Computed values

SnNi$_2$Sb (No. 57), (010) surface, 10.2 Å thick layer by HSE => calculated band gap 0.00 eV
ordered InCl$_{0.6}$I$_{0.4}$ (No. 12), (100) surface, 19.0 Å thick layer by HSE => calculated band gap 2.28 eV
Ta4VMn5 (P4/mmm), (101) surface, 8.8 Å film by HSE => calculated band gap 0.00 eV
ZrGeO4 (I41/amd), (110) surface, 7.1 Å film by r²SCAN+rVV10 => calculated band gap 4.03 eV